First-principles data

At the r2SCAN-D4//ωB97X-D3(BJ) level, the gas-phase dissociative ionization e⁻ + Ni(OH)(Me-amd) → Ni(OH)⁺ + Me-amd + 2 e⁻ (Me-amd: N,N'-dimethylacetamidinato) (remark: not checked against measurements) shows a thermochemical threshold energy at 0 K of 12.08 eV.